{"formula": "DyRh2Si2", "sg": "No. 139", "xc": "r2SCAN", "volume [A^3/atom]": 16.3}
{"formula": "paraelectric SbSI", "sg": "Pnma", "case": "neutral I vacancy, 24-atom cell, from the pure elements", "xc": "rVV10", "formation enthalpy [eV]": 2.29}